Calculated properties

[RPBE-D3(0) on r²SCAN+rVV10 geometries] one CH4 molecule on free-standing monolayer h-BN with a 16-atom hole (four rings, fused as in pyrene) whose 10 rim atoms each carry one H, the relaxed defect's two sides differ, and one is called the upper (remark: r2SCAN+rVV10 missed its lab check on the few such cases measured; the top lies outside the opening, and another way may avoid it; partly strain, at r2SCAN+rVV10's lattice constant; only a gas that has settled in a well meets a barrier): ΔE (free gas → permeation TS) = -0.169 eV
[r²SCAN with semicore states] amorphous In2O3 (a-In2O3), In atom (bonded to 5 O at 2.06 to 2.26 Å), defect-free, quenched sample 6 (remark: such values missed their lab check, which had only other elements; a learned potential made the glass): ¹¹⁵In quadrupolar coupling constant C_Q = 103 MHz
[rev-vdW-DF2] clean rutile SnO2(110), ordered monolayer of the thiol C7H8S (R-SH → RS* + H*, R = benzyl, H* on a surface anion), 2.33 molecules per nm², 1 per cell (remark: this kind of calculation missed its lab check; sensitive to the slab's thickness): z_max(molecules) − z_max(uncoated surface), excluding H atoms = 3.5 Å
[ωB97M-V/SMD//B3LYP-D4] breaking of the Si-O bond in a cluster model of SiO2, SiF3-OSi(OH)3, on reaction with OH⁻ in the aqueous phase, 2 further explicit waters, etchant at 1 mol/L, associative path (remark: this method missed its lab check): E_el(reactant complex) − E_el(separated reactants) = -102.8 kJ mol⁻¹, ΔE_elec of TS1 (Si–O formation, H transfer) vs. separated reactants = -100.0 kJ mol⁻¹, electronic energy of the first intermediate (adduct) relative to the separated reactants = -178.7 kJ mol⁻¹, electronic energy of transition state 2, where the silicon–oxygen bond forms, relative to infinitely separated reactants = -143.6 kJ mol⁻¹, electronic energy of the second intermediate (adduct) relative to the isolated reactants = -148.9 kJ mol⁻¹, ΔE_el of TS3 relative to the separated reactants, Si-O cleavage and 2 H transfers = -104.5 kJ mol⁻¹
[r²SCAN+rVV10//rev-vdW-DF2] SiH3Cl adsorbed on Si-terminated MnP-type RhSi(011) (axes b < a < c) precovered with 4.4 CH2CHCH2 per nm², 1.58 nm² cell (remark: the same calculation in rev-vdW-DF2 missed its lab check on clean surfaces; an adsorbed state may be short-lived): adsorption energy E_ads (negative = bound) = -0.35 eV
[HSE06//r²SCAN+rVV10] initially bare a-InGaZnO4 after replacement of 7.7 O/nm² with Cl (2 Cl per O replaced), removal of one surface atom as InCl3(g), 1.16 nm² cell (remark: not checked against measurements; a rebuilt layer, which a real surface needn't reach; an upper bound; one patch of a glass that a learned potential made): energy required for removal at the least strongly held site found, any ligands being taken from the surface = 1.21 eV
[r²SCAN+rVV10//rev-vdW-DF2] CH3CH(ads) → CH2CH(ads) + H(ads) on Al-terminated NiAl(100) (remark: the same calculation in rev-vdW-DF2 missed its lab check): activation barrier relative to the adsorbed reactant = 0.98 eV
[transition-state theory on HSE06-D3(BJ)//r²SCAN+rVV10 with a CCSD(T) cluster correction] β-Si3N4(0001) at surface densities of 6.0 Cl nm⁻² and 6.0 NH nm⁻², etch step (*N)2(*NH)SiCl + HF(g) + H2O(g) → (*N)2SiClF + *NH2 + H2O(g) (HF breaking the Si-N back bond (to *NH), with H2O as the proton's relay), 1.50 nm² cell (remark: r2SCAN+rVV10 missed its lab check on barriers; a lower path may exist; the path runs on past a lower adduct): log₁₀ of the surface reaction rate constant k (s⁻¹) from the adsorbed state at 25 °C = -31.7, log₁₀ of the surface reaction rate constant k (s⁻¹) from the adsorbed state at 250 °C = -14.3, log₁₀ of the surface reaction rate constant k (s⁻¹) from the adsorbed state at 600 °C = -5.2
[HSE06] α-aluminum(III) oxide, Ir_i defect, charge 0, spin 1/2, about C1 symmetry, nucleus: Ir with 5 O at 2.01 to 2.48 Å and 1 Al at 2.18 Å, part of the defect and with the most spin (remark: transition-metal guests' couplings missed their lab check; this charge is never the stable one; the orbital term is left out, and may be large; the isotropic part lacks core polarization; in a test radical the isotropic part was over 25% off the all-electron value): anisotropic ¹⁹³Ir hyperfine constant b (A∥ = a + 2b) = -24.7 MHz
[LAK ΔSCF on r²SCAN geometries] amorphous Ga2O3 (a-Ga2O3), O atom (neighbours Ga at 1.83 Å (which has 4 O), Ga at 1.92 Å (4 O), Ga at 1.98 Å (5 O); 1.82 Å from the defect) at an O vacancy (charge +2; the missing O was bonded to 3 Ga; nearest metals Ga at 2.0 Å, Ga at 2.2 Å, Ga at 2.6 Å, Ga at 3.1 Å and Ga at 3.4 Å) (remark: not checked against measurements; a learned potential made the glass; without the cell's charged background, about 0.2 eV higher per unit of positive charge): O 1s core-level shift (CLS) from the mean O binding energy in the pristine film = 0.67 eV
[r²SCAN+rVV10] a-Si:H with C_H = 10 at.% (simulation cell: H12Si108), reaction Si-Si + CH3OH → Si-OCH3 + H-Si of one molecule with one Si-Si bond, at one 2.36 Å bond picked as typical, with the attacked Si bonded to 4 Si, and the leaving Si to 4 Si at angles of 88°, 102° and 111° to the bond (remark: this method missed its lab check on reaction energies; a learned potential made the glass; some cells of the glass have a lower form): energy of reaction from the separated gas molecule and glass, negative when energetically favored = 1.16 eV
[r²SCAN] amorphous ternary oxide containing gallium and zinc in a mole ratio of 2 to 1, O atom (bonded to 3 Ga; 4.00 Å from the defect) at an O vacancy holding two H (charge 0; as two H on metals; the missing O was bonded to 2 Ga and 1 Zn; nearest metals Ga at 1.7 Å, Zn at 1.8 Å, Ga at 2.1 Å, Ga at 3.0 Å and Ga at 3.3 Å) (remark: not checked against measurements; a learned potential made the glass; with the core hole its sign may differ): initial-state contribution to the O 1s binding energy shift from the average over O atoms in the defect-free film = 0.06 eV, initial-state O 1s core-level binding energy shift relative to the same atom in the defect-free structure = 0.09 eV